First-principles data

* orthorhombic magnesium telluride (MgTe) (space group Pmmn), (010) surface plane, 7.0-Å-thick slab: HISS+SOC (remark: doubtful: it includes the strain energy of another functional's geometry) surface energy 0.29 J/m²
* tetragonal Al2GeS(110) (space group I-42d), 9.9-Å-thick slab: LDA (remark: doubtful: it includes the strain energy of another functional's geometry) surface energy 0.83 J/m²
* cubic LiScTl2F6 (space group Fm-3m), Cl_F defect, 1 of 18 replaced: HSE06 mean distance from the doped site to its 2 nearest neighbours 2.540 Å, change in volume per atom 5.727 %
* orthorhombic BaTa6O16 (space group Amm2), Ru_Ta defect (site 4 of 4), 16.7% Ru-doped: PBEsol+DMFT largest lasting moment of a d shell in the paramagnet 1.588 μB, largest instantaneous moment of a d shell 2.153 μB
* tetragonal Ti4Mo(100) (space group I4/m), 10.7-Å-thick slab: HISS calculated band gap 0.00 eV
* tetragonal YSi3 (space group I4/mmm): r²SCAN+SOC density of states within about 0.4 eV of the Fermi level 0.342 states/eV per atom
* rhombohedral Mg2Ta2Ir3 (space group R-3m): r2SCAN density of states within about 0.4 eV of the Fermi level 0.341 states/eV per atom
* tetragonal Mg2HfFeRh4 (space group P4/mmm): SevenNet-l3i5 (machine-learned potential) volume 15.4 Å³ per atom
* tetragonal Ag3Cu(001) (space group P4/nmm), 15.3-Å-thick slab: PBEsol density of states within about 0.2 eV of the Fermi level 0.286 states/eV per atom
* rhombohedral Cs5AuAs2 (space group R-3m): SOGGA11 bulk modulus 8 GPa
* Sc5Rh6Ga (space group Immm), (001) surface, 6.7 Å film: PBEsol density of states within about 0.2 eV of the Fermi level 0.593 states/eV per atom
* cubic LaPt(110) (space group Fm-3m), 8.4-Å-thick slab: HSE06 work function 3.23 eV